Calculated properties

| compound | symmetry | theory | remark | bulk modulus [GPa] | experimental value |
|---|---|---|---|---|---|
| Ca2SF2 | No. 139 | PBEsol | doubtful: it relaxed to a cell whose proportions differ from the given one's by over 8% | 69 | - |
| PdCo6Fe | No. 156 | PBEsol | - | 222 | - |
| NbMgCaN3 | No. 5 | SevenNet-0 (machine-learned potential) | doubtful: the cell is unstable against strain in DFT | 130 | - |
| Zn2Ni3Zr | No. 164 | MACE-MPA-0 (machine-learned potential) | - | 135 | - |
| Pd3Te2Se2 | No. 8 | r2SCAN | - | 80 | - |
| Sc2Se2Te | No. 71 | PET-OMAD-S (machine-learned potential) | - | 42 | - |
| Ga2AuPt | No. 26 | SevenNet-l3i5 (machine-learned potential) | - | 101 | - |
| Ni2Nb3TaSi4 | No. 8 | MACE-MPA-0 (machine-learned potential) | - | 221 | - |
| zirconium orthosilicate (ZrSiO4) | No. 141 | HSE06 | - | 229 | bulk modulus = 223.9 GPa (zircon, 298 K, adiabatic) |
| Ti4MgCaO8 | No. 38 | PBEsol | - | 199 | - |
| Ti3HfP2 | No. 107 | PBEsol | - | 167 | - |
| InCuPdTi | No. 216 | MACE-MPA-0 (machine-learned potential) | - | 124 | - |
| In4TeS3 | No. 6 | MACE-MPA-0+D3(BJ) (machine-learned potential) | doubtful: it relaxed to a cell whose proportions differ from the given one's by over 8% | 39 | - |
| Al3In4N7 | No. 119 | PBEsol | - | 161 | - |
| AlInZr2 | No. 123 | PET-OMAD-S (machine-learned potential) | - | 103 | - |
| RuVBaO6 | No. 149 | CHGNet 0.3.0 (machine-learned potential) | not the ground state | 71 | - |